binary-encounter-Bethe (BEB) theory on G0W0 levels//ωB97X-D3(BJ) gives gaseous SiBrI3 (name: bromotriiodosilane) (remark: not checked against measurements) a total electron ionization cross section at 10 eV of 0.0860 Å², a total electron ionization cross section at 12 eV of 2.26 Å², a total electron ionization cross section at 15 eV of 6.76 Å², a total electron ionization cross section at 20 eV of 12.9 Å², a total electron ionization cross section at 30 eV of 19.9 Å² and a total electron ionization cross section at 50 eV of 23.6 Å².

binary-encounter-Bethe (BEB) theory on G0W0 levels//ωB97X-D3(BJ) gives gaseous AlMe2(nBu) (name: butyldimethylaluminium) (remark: not checked against measurements) a total electron ionization cross section at 10 eV of 0.119 Å², a total electron ionization cross section at 12 eV of 0.791 Å², a total electron ionization cross section at 15 eV of 3.25 Å², a total electron ionization cross section at 20 eV of 8.48 Å², a total electron ionization cross section at 30 eV of 15.7 Å² and a total electron ionization cross section at 50 eV of 21.1 Å².

binary-encounter-Bethe (BEB) theory on G0W0 levels//ωB97X-D3(BJ) predicts that gaseous Ir(SiH3)(CO)2 (name: dicarbonyl(silyl)iridium) (remark: not checked against measurements) has a total electron ionization cross section at 10 eV of 0.497 Å², a total electron ionization cross section at 12 eV of 1.60 Å², a total electron ionization cross section at 15 eV of 3.77 Å², a total electron ionization cross section at 20 eV of 7.52 Å², a total electron ionization cross section at 30 eV of 12.9 Å² and a total electron ionization cross section at 50 eV of 17.0 Å².

binary-encounter-Bethe (BEB) theory on G0W0 levels//ωB97X-D3(BJ) predicts that gaseous SiH2(C2H4) (name: (ethylene)dihydridosilicon) (remark: not checked against measurements) has a total electron ionization cross section at 10 eV of 0.108 Å², a total electron ionization cross section at 12 eV of 0.608 Å², a total electron ionization cross section at 15 eV of 1.82 Å², a total electron ionization cross section at 20 eV of 4.22 Å², a total electron ionization cross section at 30 eV of 7.55 Å² and a total electron ionization cross section at 50 eV of 9.85 Å².

binary-encounter-Bethe (BEB) theory on G0W0 levels//ωB97X-D3(BJ) predicts that gaseous Hf(CH2tBu)Cl3 (name: trichloro(neopentyl)hafnium) (remark: not checked against measurements) has a total electron ionization cross section at 10 eV of 0.0141 Å², a total electron ionization cross section at 12 eV of 0.345 Å², a total electron ionization cross section at 15 eV of 3.66 Å², a total electron ionization cross section at 20 eV of 10.7 Å², a total electron ionization cross section at 30 eV of 20.1 Å² and a total electron ionization cross section at 50 eV of 27.4 Å².

binary-encounter-Bethe (BEB) theory on G0W0 levels//ωB97X-D3(BJ) gives gaseous AlMe2(nPr) (name: dimethyl(propyl)aluminium) (remark: not checked against measurements) a total electron ionization cross section at 10 eV of 0.0750 Å², a total electron ionization cross section at 12 eV of 0.673 Å², a total electron ionization cross section at 15 eV of 2.82 Å², a total electron ionization cross section at 20 eV of 7.46 Å², a total electron ionization cross section at 30 eV of 13.8 Å² and a total electron ionization cross section at 50 eV of 18.4 Å².

binary-encounter-Bethe (BEB) theory on G0W0 levels//ωB97X-D3(BJ) predicts that gaseous SbH2(SiH3) (name: dihydrido(silyl)antimony) (remark: not checked against measurements) has a total electron ionization cross section at 10 eV of 0.169 Å², a total electron ionization cross section at 12 eV of 0.875 Å², a total electron ionization cross section at 15 eV of 2.80 Å², a total electron ionization cross section at 20 eV of 5.68 Å², a total electron ionization cross section at 30 eV of 9.09 Å² and a total electron ionization cross section at 50 eV of 10.8 Å².

binary-encounter-Bethe (BEB) theory on G0W0 levels//ωB97X-D3(BJ) predicts that gaseous InMeI2 (name: diiodo(methyl)indium) (remark: not checked against measurements) has a total electron ionization cross section at 10 eV of 0.225 Å², a total electron ionization cross section at 12 eV of 2.22 Å², a total electron ionization cross section at 15 eV of 5.40 Å², a total electron ionization cross section at 20 eV of 9.86 Å², a total electron ionization cross section at 30 eV of 15.1 Å² and a total electron ionization cross section at 50 eV of 18.3 Å².

binary-encounter-Bethe (BEB) theory on G0W0 levels//ωB97X-D3(BJ) predicts that gaseous SbClBr (name: bromochloroantimony) (remark: not checked against measurements) has a total electron ionization cross section at 10 eV of 0.245 Å², a total electron ionization cross section at 12 eV of 0.932 Å², a total electron ionization cross section at 15 eV of 3.15 Å², a total electron ionization cross section at 20 eV of 6.40 Å², a total electron ionization cross section at 30 eV of 10.2 Å² and a total electron ionization cross section at 50 eV of 12.5 Å².

binary-encounter-Bethe (BEB) theory on G0W0 levels//ωB97X-D3(BJ) gives gaseous CClBr (name: bromochloromethylene) (remark: not checked against measurements) a total electron ionization cross section at 10 eV of 0.0173 Å², a total electron ionization cross section at 12 eV of 0.386 Å², a total electron ionization cross section at 15 eV of 1.58 Å², a total electron ionization cross section at 20 eV of 3.86 Å², a total electron ionization cross section at 30 eV of 6.86 Å² and a total electron ionization cross section at 50 eV of 9.12 Å².

binary-encounter-Bethe (BEB) theory on G0W0 levels//ωB97X-D3(BJ) predicts that gaseous MgEt(NH2) (name: amido(ethyl)magnesium) (remark: not checked against measurements) has a total electron ionization cross section at 10 eV of 0.409 Å², a total electron ionization cross section at 12 eV of 1.13 Å², a total electron ionization cross section at 15 eV of 2.77 Å², a total electron ionization cross section at 20 eV of 5.72 Å², a total electron ionization cross section at 30 eV of 9.53 Å² and a total electron ionization cross section at 50 eV of 12.2 Å².

binary-encounter-Bethe (BEB) theory on Hartree-Fock orbitals with an ωB97M-V threshold gives gaseous MoF5(NiPr2) (name: (diisopropylamido)pentafluoromolybdenum) (remark: not checked against measurements) a total electron ionization cross section at 10 eV of 0.00534 Å², a total electron ionization cross section at 12 eV of 0.200 Å², a total electron ionization cross section at 15 eV of 0.711 Å², a total electron ionization cross section at 20 eV of 4.11 Å², a total electron ionization cross section at 30 eV of 11.8 Å² and a total electron ionization cross section at 50 eV of 19.7 Å².

binary-encounter-Bethe (BEB) theory on G0W0 levels//ωB97X-D3(BJ) gives gaseous FeF2(CO)4 (name: tetracarbonyldifluoroiron) (remark: not checked against measurements; a ground state's spin is unsure) a total electron ionization cross section at 10 eV of 0.0151 Å², a total electron ionization cross section at 12 eV of 0.288 Å², a total electron ionization cross section at 15 eV of 1.28 Å², a total electron ionization cross section at 20 eV of 3.79 Å², a total electron ionization cross section at 30 eV of 9.23 Å² and a total electron ionization cross section at 50 eV of 14.9 Å².

binary-encounter-Bethe (BEB) theory on G0W0 levels//ωB97X-D3(BJ) predicts that gaseous HiPr-fmd (name: N,N'-diisopropylformamidine) (remark: not checked against measurements) has a total electron ionization cross section at 10 eV of 0.327 Å², a total electron ionization cross section at 12 eV of 0.951 Å², a total electron ionization cross section at 15 eV of 3.30 Å², a total electron ionization cross section at 20 eV of 8.75 Å², a total electron ionization cross section at 30 eV of 16.8 Å² and a total electron ionization cross section at 50 eV of 23.5 Å².

binary-encounter-Bethe (BEB) theory on G0W0 levels//ωB97X-D3(BJ) gives gaseous WF (name: tungsten monofluoride) (remark: not checked against measurements) a total electron ionization cross section at 10 eV of 0.590 Å², a total electron ionization cross section at 12 eV of 1.44 Å², a total electron ionization cross section at 15 eV of 2.57 Å², a total electron ionization cross section at 20 eV of 4.27 Å², a total electron ionization cross section at 30 eV of 6.20 Å² and a total electron ionization cross section at 50 eV of 7.50 Å².

binary-encounter-Bethe (BEB) theory on G0W0 levels//ωB97X-D3(BJ) gives gaseous GeCpCl3 (name: trichloro(cyclopentadienyl)germane) (remark: not checked against measurements) a total electron ionization cross section at 10 eV of 0.154 Å², a total electron ionization cross section at 12 eV of 0.725 Å², a total electron ionization cross section at 15 eV of 3.63 Å², a total electron ionization cross section at 20 eV of 9.41 Å², a total electron ionization cross section at 30 eV of 17.5 Å² and a total electron ionization cross section at 50 eV of 23.8 Å².